SevenNet-0 (machine-learned potential) predicts that Ag2Ga2SSe3 in #5 (ε_biax = +1.6% in the (001) plane, all other strains zero) (remark: without LO-TO splitting) has a highest optical phonon frequency at Γ of 280 cm-1. PET-MAD-S 1.6 (machine-learned potential) predicts that chalcopyrite CdGeP2 in I-42d has a lowest ω_opt(Γ) (< 0 if imaginary) of 66.12 cm-1. LDA predicts that SrCuP in P-6m2 has a DOS near EF (about ±0.2 eV) of 0.274 states/eV per atom and a ⟨vF⟩ of 3.412 10⁵ m/s. r2SCAN gives intermetallic Ti5W3 in #65 a volume of 16.2 Å3/atom. PBEsol gives hexagonal InGaO3 in P63/mmc (-2.25% uniaxial strain along [11-20], other dimensions held) a lowest ω_opt(Γ) (< 0 if imaginary) of 81.88 cm-1, an average high-frequency dielectric constant of 4.507 and a polarization-averaged long-wavelength refractive index of 2.123. HISS+SOC predicts that tungsten titanium nitride (WTi3N4) in #156 has a volume of 11.7 Å3/atom. PBEsol gives intermetallic Nb3Cu2Al in #123 a DOS near EF (about ±0.2 eV) of 0.649 states/eV per atom, a G_VRH of 68.87 GPa, a Young's modulus (Voigt–Reuss–Hill average) of 182.2 GPa, an elastic stiffness constant C11 of 278.7 GPa, an elastic stiffness constant C12 of 108.7 GPa and an elastic stiffness constant C13 of 129.1 GPa. PBEsol gives Li3OI in #221 an elastic stiffness constant C44 of 45.36 GPa, a Poisson's ratio νH in the Hill approximation of 0.211, a polycrystalline longitudinal sound velocity of 4.900 km/s, an isotropic aggregate VS of 2.966 km/s and a ΘD (elastic) of 406.7 K. PET-OMat-S (machine-learned potential) gives CdMn2SnO6 in R3 a compression modulus of 126 GPa. HISS gives gold copper fluoride (AuCuF6) in #148 (strained +4.5% in shear between [0001] and [11-20]) a calculated min. direct gap of 0.585 eV, a strain energy of 0.543 meV/atom and a shearing stress of 0.504 GPa. rVV10 gives 3R-WS2 in R3m (+6.75% shear strain between [11-20] and [0001]) a calculated min. direct gap of 1.744 eV. Experiment gives unstrained WS2 (3R, R3m) a smallest direct gap of 2.06 eV (77 K, A exciton transition energy, exciton binding not added). r2SCAN predicts that cadmium indium selenide (CdIn2Se4) in #121 has a unit-cell parameter a of 5.828 Å, a unit-cell edge length c of 12.02 Å, a mass per unit volume of 5.352 g/cc and a ⟨dNN⟩ of 2.619 Å. In experiments on CdIn2Se4 (tetragonal pseudocubic, P-42m), the density is 5.54 g/cm³.